{"compound": "non-polar o-HfO2 (Pbcn) containing Sr on 3.12% of the cation sites, charge-balancing vacancies on 1.56% of the O sites and excess uncompensated vacancies on 3.12% of the O sites", "system": "stress-free, one quasi-random Hf31SrO61 cell", "method": "r²SCAN+rVV10", "remark": "an electronic state is unsure", "Bader charge of Sr (average) [e]": 1.57, "Bader charge of Hf (average) [e]": 2.65, "Bader charge of O (average) [e]": -1.37}
{"compound": "one H sitting in an O vacancy of amorphous In-Ti oxide having In:Ti = 5:1", "system": "mean over sites, Fermi level at the conduction band minimum, against ½O2 and ½H2", "method": "HSE06 (relaxed in HSE06)", "remark": "a learned potential made the glass; not checked against measurements; single trapped electrons weren't searched, and may be lower in hybrids", "E_f (q = +1) [eV]": 3.06}
{"compound": "thermal ALD of Mo5Si3 on Si-terminated Mo5Si3(110) from MoBr4, then SiH3N(CH3)2", "system": "doses: 10 Pa for 2 s then 100 Pa for 10 s, with 5 s purges", "method": "a mean-field microkinetic model on optB88-vdW//rev-vdW-DF2 (worse than guessing on published processes)", "remark": "this model missed its lab check; growth from the precursor alone may be false; some by-products' volatility is assumed; no growth of Mo5Si3, with solid C favoured; that may be false, as this functional puts deposition too far uphill", "net GPC (Mo, 100 °C) [atoms/nm²]": 0.00, "net GPC (Si, 100 °C) [atoms/nm²]": 0.00, "net GPC (Mo, 300 °C) [atoms/nm²]": 0.00, "net GPC (Si, 300 °C) [atoms/nm²]": 0.00}
{"compound": "α-quartz SiO2(10-10) with 7.6 vicinal silanols per nm²", "system": "etch step (*O)2SiF2 + HF(g) + NH3(g) → (*O)SiF3 + *OH + NH3(g) (HF breaking the Si-O back bond, with NH3 as the proton's relay; once the site has reacted with 1 HF), 1.31 nm² cell", "method": "rev-vdW-DF2//r²SCAN+rVV10", "remark": "r2SCAN+rVV10 missed its lab check on barriers; a lower path may exist", "barrier height relative to the separated reactants [eV]": -0.62, "ΔE‡_rev (from an intermediate) [eV]": 0.08}
{"compound": "the reaction Mo((CH3)3CN)2(N(CH3)2)2* → Mo((CH3)3CN)2(CH3NCH2)(N(CH3)2)* + H* on Mo(321) precovered with 5.4 CO per nm²", "system": "1.67 nm² cell", "method": "rev-vdW-DF2", "remark": "this method missed its lab check on clean surfaces' barriers; the barrier may be far too high, as the path may not begin at the reactant's lowest pose; the clean surface's value is doubtful", "ΔΔE_TS (covered − clean, each vs. gas phase) [eV]": 1.85}
{"compound": "amorphous In2O3", "system": "reaction In-O + H2 → In-H + H-O of one molecule with one In-O bond, at one 2.11 Å bond picked as typical, with the attacked In bonded to 5 O, and the leaving O to 4 In at angles of 99°, 117° and 126° to the bond", "method": "PBE0-D3(BJ) on r²SCAN+rVV10 geometries", "remark": "the same calculation in r2SCAN+rVV10 missed its lab check on reaction energies; a learned potential made the glass; other bonds change too; the search is unsure in glasses with a metal; reducing the cations instead may be far more favourable", "reaction energy relative to the gas-phase molecule and the pristine glass (negative = exothermic) [eV]": 1.36}
{"compound": "Al_Ni at the coincidence interface of Pnma NiSi(010) with a graphene bilayer", "system": "one solute atom per 1.13 nm², matched at 4:21 surface cells, rotated by 12.6°, graphene strained by 2.4% and 1%", "method": "RPBE+D4", "remark": "the same calculation in r2SCAN missed its lab check; an idealized interface, with no sites tried inside the graphene; its dispersion energy is unsure; its electronic state is unsure", "Rice-Wang work-of-separation change ΔW_sep per segregated atom ending up on the exposed graphene (positive if strengthening) [eV]": 2.88}
{"compound": "GaN (gallium(III) nitride)", "system": "cadmium–silicon complex (Cd_Ga–Si_Ga), charge 0, C1 symmetry, local vibrational mode: the 9th highest of 10 found about its light atoms, in a phonon gap", "method": "DFT (r2SCAN)", "remark": "the defect has a further local mode, which wasn't calculated", "proportion of the vibrational mode's kinetic energy localised on the silicon of the defect": 0.43, "fraction of the mode's kinetic energy on one N atom 1.79 Å from the defect Si atom": 0.11, "KE(N)/KE(mode) for N at 1.78 Å from defect Si (higher ratio of 2 such atoms)": 0.09, "kinetic energy distribution (KED) fraction for the more weakly contributing of 2 N atoms located 1.78 Å from the defect Si": 0.05, "fraction of the mode's kinetic energy on one N atom 1.73 Å from the defect Si atom": 0.03, "angle between the c axis and the displacement of the defect Si atom [degrees]": 28}
{"compound": "La-doped tetragonal (P42/nmc) ZrO2 with La on 12.5% of cation sites and compensating vacancies on 3.12% of O sites", "system": "clamped to the polar phase's (001) plane at +2% biaxial strain, in its own lowest orientation, one quasi-random Zr28La4O62 cell", "method": "r²SCAN+rVV10", "remark": "this method missed its lab check; the polar phase is strongly distorted; the tetragonal cell is distorted, and is tetragonal only on average", "relative energy with respect to the ferroelectric Pca2_1 film [meV per formula unit]": -31.2}
{"compound": "the aqueous cleavage of the Si-O bond of Si(OSiH3)2F-OSiH3 (a cluster model of SiO2) by OH⁻", "system": "3 further explicit waters, etchant at 1 mol/L, associative path", "method": "ωB97M-V/SMD//B3LYP-D4", "remark": "this method missed its lab check; no saddle was found, so a constrained structure stands in for it", "Gibbs energy of activation Δ‡G for TS1 measured from the isolated reactants (formation of the Si-O bond, 25 °C) [kJ mol⁻¹]": 36.8}
{"compound": "N_O near the a-HfO2/a-InGa3Zn2O8 interface", "system": "1.5 Å into the amorphous InGa3Zn2O8 from interface 1, at a site bonded to 2 Ga + 1 Hf", "method": "hybrid DFT (HSE06)", "remark": "one site in one model", "net spin polarization N↑ − N↓ in charge state +1 [μ_B]": 0.00, "shortest bond distance from the N atom, to a neighbouring O, charge state +1 [angstrom]": 1.441, "partial charge of the nitrogen atom from intrinsic atomic orbitals, charge state +1 [e]": -0.65}
{"compound": "Si0.5Ge0.5(100)-(2×1), with one H on each dimer atom", "system": "F atom (bonded to Si of the surface) of reacted SF4 (split into F3S (on Ge) and F (on Si)), coverage 0.82 per nm²", "method": "r²SCAN+rVV10", "remark": "one random arrangement of the alloy; other products may be lower", "r(F_ads–Si_surf) [angstrom]": 1.61, "vertical distance above the highest heavy atom of the adsorbate-free surface [angstrom]": 0.9}
{"compound": "reaction SiH3Cl* → SiH3* + Cl* on Si-terminated tetragonal MoSi2(112) precovered with 9.7 CO per nm²", "system": "1.24 nm² cell", "method": "optB88-vdW//rev-vdW-DF2", "remark": "the same calculation in rev-vdW-DF2 missed its lab check on clean surfaces' barriers; the surface itself rearranges; the layer rearranges into a lower form than its reference; an adsorbed state may be short-lived; the layer has a lower arrangement that the search missed; counts from the reactant's rearranged layer; the top may be too high, as its layer is in a higher form than the reactant's; may include a further rebuilding of the surface; only an estimate, as no saddle converged", "E_a from the adsorbed reactant [eV]": 2.06}
{"compound": "A-type lanthanum(III) oxide", "system": "silicon–hydrogen complex (Si_La–H_i), charge +2, C1 but nearly Cs symmetry, local vibrational mode: the 5th highest of 7, mainly a stretch of O-Si", "method": "DFT (r2SCAN)", "remark": "may depend on the cell's size and k-points", "fraction of the mode's kinetic energy on one O atom 1.67 Å from the defect Si atom": 0.64, "proportion of the vibrational mode's kinetic energy localised on the silicon of the defect": 0.23, "kinetic energy distribution (KED) fraction for the most strongly contributing of 3 O atoms located 1.65 Å from the defect Si": 0.05, "proportion of the vibrational mode's kinetic energy carried by an O neighbour 1.65 Å away from the Si of the defect (2nd greatest share of 3 such neighbours)": 0.05, "mode kinetic energy fraction on O at 1.65 Å from the defect Si atom (3rd highest value among 3 such neighbors)": 0.02, "angle between the c axis and the displacement of the defect Si atom [degrees]": 7}
{"compound": "bare TiN(100)", "system": "C atom (in CH3; bonded to 3 H, and to Ti of the surface) of the adsorbed product of the step AlMe3 → AlMe2* + Me*, coverage 0.86 per nm²", "method": "PBEsol ΔSCF on r²SCAN+rVV10 geometries", "remark": "not checked against measurements; the program warned about the relaxation's electronic state; the product may have lower forms", "C 1s CLS (reference: C bonded to 3 H and Al in TMAl gas, WF of the adsorbate-free surface added) [eV]": -3.58}
{"compound": "reconstructed a-HfO2 surface with F", "system": "recoil ejection of HfF from the surface, kick along the outward normal to the group HfF as a whole, which has 2 Hf-O and 3 Hf-F bonds to the surface and whose Hf lies 1.90 Å below the highest atom, 1.19 nm² cell at 0 K, one trajectory after a recoil of 17.19 eV, the departing fragment being the kicked atoms with any ligands that hung on them, less any that have broken away", "method": "r²SCAN molecular dynamics", "remark": "a learned potential made the glass", "fragment magnetic moment from atomic-sphere integration, t = 168.64 fs [μ_B]": 0.00, "fragment magnetic moment from atomic-sphere integration, t = 215.41 fs [μ_B]": 0.00}
{"compound": "4H-carborundum", "system": "vanadium atom occupying a silicon lattice site adjacent to a hydrogen interstitial, 4H polytype, charge -1, nearly C3v symmetry, local vibrational mode: the 3rd highest of 3", "method": "HSE06 at r²SCAN's lattice", "harmonic wavenumber [cm-1]": 1212}
{"compound": "β-Ga2O3(010), bare", "system": "reaction NH3 → NH2* + H* (dissociative adsorption), 1.37 nm² cell", "method": "HSE06-D3(BJ)//r²SCAN+rVV10", "remark": "not checked against measurements", "adsorption energy prior to reaction, negative for binding [eV]": -1.95, "ΔE_rxn from the separated reactants to the product [eV]": -2.53, "reaction energy at the most stable site found, from separated reactants to product [eV]": -2.85}
{"compound": "hydroxylated α-Al2O3(0001) (15.3 bridging OH/nm²)", "system": "surface O atom (bonded to 2 Al, and to Al of the adsorbate; accepting an H bond from O; level with the adsorbate-free surface's top heavy atom) beside the adsorbed product of the step O-AlEt2* + O3 → O-AlEt(CH2CH2-OOOH)* (earlier: AlEt3 monomer binds at O-H and loses Et as C2H6), coverage 0.73 per nm²", "method": "r²SCAN ΔSCF on r²SCAN+rVV10 geometries", "remark": "its lab check passed, but had no case like this; the product may have lower forms", "O 1s BE (vs. E_vac of the adsorbate-free surface, one-point calibration to experiment) [eV]": 533.80, "O 1s CLS relative to the substrate component [eV]": -0.44, "initial-state component of the O 1s binding energy shift with respect to the substrate line [eV]": -0.65, "final-state (screening) contribution to the O 1s binding energy shift from the substrate line [eV]": 0.21}
{"compound": "reaction Co(tmeda)Cl2* → Co(CH3N(CH3)CH2CHN(CH3)CH3)Cl2* + H* on Si-terminated CoSi2(111) precovered with 6.1 I per nm²", "system": "1.49 nm² cell, tmeda: tetramethylethylenediamine", "method": "harmonic transition-state theory on rev-vdW-DF2", "remark": "this method missed its lab check on clean surfaces' barriers; an adsorbed state may be short-lived; the barrier may be too high, as the path starts above the reactants' lowest state; the layer rearranges into a higher form than its reference, and a lower one may exist; the search may have missed a lower arrangement of the layer; may be too fast, as any rise to the separated fragments isn't counted", "log10 of the forward rate constant in s⁻¹ at 200 °C": -9.7, "log10 of the forward rate constant in s⁻¹ at 300 °C": -5.7, "log10 of the forward rate constant in s⁻¹ at 400 °C": -2.8}
{"compound": "gaseous Hf(NHtBu)(OMe)2", "system": "name: (tert-butylamido)dimethoxohafnium", "method": "ωB97M-V//ωB97X-D3(BJ)", "remark": "not checked against measurements", "adiabatic IP (cation undergoes rearrangement) [eV]": 5.50}
{"compound": "TaCl* dissociation to Ta* + Cl* on Si-precovered (15.7 nm⁻²) Si-terminated TaSi2(10-12)", "system": "1.53 nm² cell", "method": "harmonic transition-state theory on r²SCAN+rVV10//rev-vdW-DF2", "remark": "the same calculation in rev-vdW-DF2 missed its lab check on clean surfaces' barriers; the surface itself rearranges; the layer rearranges into a lower form than its reference; an adsorbed state may be short-lived; the layer has a lower arrangement that the search missed; the layer rearranges into a higher form than its reference, and a lower one may exist; the layer is metastable; only an estimate, as no saddle converged", "log10 of the reverse reaction rate per site in s⁻¹ at unit coverages and 300 °C": 10.3}
{"compound": "amorphous oxide of Ga and Zn in the atomic ratio 1:2", "system": "O atom (of a hydroxyl; neighbours Ga at 1.94 Å (which has 4 O), Zn at 2.04 Å (4 O), Zn at 2.10 Å (4 O); H at 0.983 Å; 0.98 Å from the defect) at interstitial H (charge -1; as a hydroxyl; nearest metals Ga at 2.3 Å, Zn at 2.4 Å, Zn at 2.6 Å, Zn at 2.7 Å and Zn at 3.0 Å)", "method": "HSE06 on r²SCAN geometries", "remark": "such values missed their lab check; a learned potential made the glass; metals trap two of the electrons, and in HSE06 such forms are almost never as stable as charge +1; includes a lasting rearrangement of the glass", "¹⁷O C_Q [MHz]": -5.24, "asymmetry η_Q of the quadrupole coupling tensor": 0.44}
{"compound": "fluorite calcium difluoride", "system": "tantalum diffusing interstitially, path: the lowest for long-range travel, charge +2", "method": "DFT (PBEsol)", "remark": "not checked against measurements", "migration energy barrier [eV]": 2.93, "migration volume ΔV_m = ∂E_m/∂P [Å^3]": 13.1}